DFT results

Formula  Symmetry  Case  Theory  Result
orthorhombic PtSi  Pnma  Ga substituting for Si, 6.25% Ga  PBEsol  unit-cell parameter a 5.573 angstrom; unit cell dimension b 3.608 angstrom; lattice parameter c 5.938 angstrom; average nearest-neighbor distance at the 8-coordinate dopant site 2.648 angstrom; ΔV$_{atom}$/V$_{atom}$ 0.222 %
Mg$_2$BeZn$_2$S$_5$  R3m  -  PBEsol  unit-cell parameter a 3.785 angstrom; lattice parameter c 47.00 angstrom